Simulation summary

According to HISS, CsYSTe (space group R3m) has a lowest optical phonon at the zone centre (negative if imaginary) of 55.77 cm⁻¹.
At the HSE06+D3 level, rhombohedral ZnIn₂S₄ (space group R3m) (+1.5% biaxial strain in the (0001) plane, other dimensions held) shows a lowest optical phonon at the zone centre (negative if imaginary) of 35.84 cm⁻¹.
At the PBEsol level, Pb₄CdS₄Se (space group R3m) shows a lowest optical phonon at the zone centre (negative if imaginary) of 34.82 cm⁻¹.
At the PBEsol level, BaBiO₂I (space group I4mm) (+4.5% shear strain between [100] and [001]) shows a lowest optical phonon at the zone centre (negative if imaginary) of 52.50 cm⁻¹, a mean electronic relative permittivity of 5.880 and a long-wavelength refractive index (mean over directions) of 2.425.
According to PBEsol, AgInTe₂ (space group P4̄m2) has a lowest optical phonon at the zone centre (negative if imaginary) of 30.95 cm⁻¹, a mean lattice thermal conductivity at 300 K of 3.000 W/(m K) and a mean lattice thermal conductivity at 300 K with a single isotope of each element of 3.016 W/(m K). Experimentally, AgInTe2 (chalcopyrite, I-42d) has a thermal conductivity of 0.8 W/(m K) (polycrystal, total thermal conductivity).
At the HISS level, Cu₂InAlS₄ (space group I4̄2m) (-3% uniaxial strain along [001]) shows a lowest optical phonon at the zone centre (negative if imaginary) of 79.92 cm⁻¹.
At the r²SCAN level, AgNa2YCl6 (space group R3) (on the lattice of KNa2YCl6) shows a lowest optical phonon at the zone centre (negative if imaginary) of 20.92 cm⁻¹, a mean electronic relative permittivity of 2.636, a long-wavelength refractive index (mean over directions) of 1.623 and a birefringence (extraordinary less ordinary index) of -0.103.
At the PBEsol level, SrLaPd₂As₂ (space group P3̄m1) shows a lowest optical phonon at the zone centre (negative if imaginary) of 72.87 cm⁻¹, a resistivity from phonons at 300 K (in the basal plane) of 15.08 μΩ cm, a resistivity from phonons at 300 K (along c) of 741.4 μΩ cm, an electron-phonon coupling constant λ of 0.247 and an electrons' mean free path at 300 K of 13.06 nm.
According to PET-OMAD-S (machine-learned potential), Si₅C₃Ge₂ (space group I4̄m2) (+1.6% biaxial strain in the (001) plane) has a lowest optical phonon at the zone centre (negative if imaginary) of 75.81 cm⁻¹.
According to HSE12, LaPtZn (space group P6₃/mmc) has a lowest optical phonon at the zone centre (negative if imaginary) of 60.98 cm⁻¹.
According to r2SCAN+D3(BJ)-ATM, NaBaTeF (space group P4/nmm) has a lowest optical phonon at the zone centre (negative if imaginary) of 63.74 cm⁻¹, a mean electronic relative permittivity of 4.160, a long-wavelength refractive index (mean over directions) of 2.040 and a birefringence (extraordinary less ordinary index) of -0.097.
At the PBEsol level, Y₂ScAlN₄ (space group R3m) shows a lowest optical phonon at the zone centre (negative if imaginary) of 117.1 cm⁻¹.
At the EAM (force field) level, TaMo5 (space group Cmmm) (+2% biaxial strain in the (001) plane) shows a lowest optical phonon at the zone centre (negative if imaginary) of 135.9 cm⁻¹.
At the r²SCAN level, CrPd₄ (space group I4/m) (remark: not the ground state) shows a lowest optical phonon at the zone centre (negative if imaginary) of 113.0 cm⁻¹.
At the HSE06 level, TaPt2Cu (space group Pmmm) shows a lowest optical phonon at the zone centre (negative if imaginary) of 104.3 cm⁻¹.
According to SOGGA, KLaS₂ (space group R3̄m) (+3% uniaxial strain along [1-100]) has a lowest optical phonon at the zone centre (negative if imaginary) of 93.10 cm⁻¹.
According to r²SCAN, Nb₈Cu (space group I4/mmm) has a lowest optical phonon at the zone centre (negative if imaginary) of 112.0 cm⁻¹.
At the r²SCAN level, RbKPdBr₄ (space group Pmmm) (+1.12% shear strain between [001] and [100]) shows a lowest optical phonon at the zone centre (negative if imaginary) of 50.55 cm⁻¹, a mean electronic relative permittivity of 2.895 and a long-wavelength refractive index (mean over directions) of 1.702.
According to PBEsol, BaSrH₃Br (space group C2/m) has a lowest optical phonon at the zone centre (negative if imaginary) of 61.85 cm⁻¹, a mean electronic relative permittivity of 4.576 and a long-wavelength refractive index (mean over directions) of 2.139.
At the PET-OMat-S (machine-learned potential) level, Ta₃Nb₄ (space group I4/mmm) (+1.5% biaxial strain in the (110) plane, other dimensions held) shows a lowest optical phonon at the zone centre (negative if imaginary) of 22.70 cm⁻¹.
At the r2SCAN+D3(BJ) level, ZrTiTe₄ (space group P2/m) (+5.4% shear strain between [010] and [100]) shows a lowest optical phonon at the zone centre (negative if imaginary) of 76.81 cm⁻¹.
At the PBEsol level, K2ZnGeCl6 (space group R3) shows a lowest optical phonon at the zone centre (negative if imaginary) of 35.07 cm⁻¹, a mean electronic relative permittivity of 2.759, a long-wavelength refractive index (mean over directions) of 1.661 and a birefringence (extraordinary less ordinary index) of -0.077.
At the HSE06 level, YOs (space group P63/mmc) shows a lowest optical phonon at the zone centre (negative if imaginary) of 81.24 cm⁻¹.
At the r²SCAN level, TaRuBi (space group F-43m) shows a lowest optical phonon at the zone centre (negative if imaginary) of 137.1 cm⁻¹, a mean lattice thermal conductivity at 300 K of 13.44 W/(m K) and a mean lattice thermal conductivity at 300 K with a single isotope of each element of 13.51 W/(m K).